Computed values

crystal	space group	case	method	remark	density of electronic states g(E) within roughly 0.2 eV on either side of the Fermi level [states/eV per atom]	spin polarization near the Fermi level [%]	highest spin moment of any atom [Bohr magnetons]
La2FeCoCGe2	Cm	(010) surface, 4.0 Å film	r²SCAN	doubtful	0.416	0.58	1.924